Computed values

Crystal & System & Method & Remark & Free-surface segregation energy, ΔE$_{seg}$^FS, relative to substitutional solute in bulk Cu, with the solute where cleavage leaves it (negative = segregation favored) [eV] \\
\hline
Pb solute atom at the [001] symmetric tilt Σ5 (310) grain boundary in face-centred cubic Cu & 1 solute atom per 0.81 nm² & r²SCAN & not checked against measurements & -2.40 \\